Computed values

According to one-shot HSE06 on r2SCAN+rVV10 orbitals and geometries, a free-standing (010) slab of nonpolar orthorhombic (Pbcn) ZrO₂ with 6 cation layers (H₂O adsorbed on both surfaces at 1 per 26 Å² each, indexed to lattice parameters 5.0, 5.6 and 5.2 Å) (remark: not checked against measurements) has a ΔE_bulk of the parent phase relative to the m-phase (P21/c) of 108.6 meV per cation.
At the r2SCAN on r2SCAN+rVV10 geometries level, a freestanding nanosheet of polar Pmn2_1-phase HfO₂ with (011) faces and 5 cation layers (indexed on a 3.4 × 5.1 × 3.8 Å cell, with 2 × (O replaced by 2 F) on each face per 43 Å² cell, faces named by its polarization as cut) (remark: not checked against measurements) shows a ΔE_bulk of the parent phase relative to the m-phase (P21/c) of 125.0 meV per cation.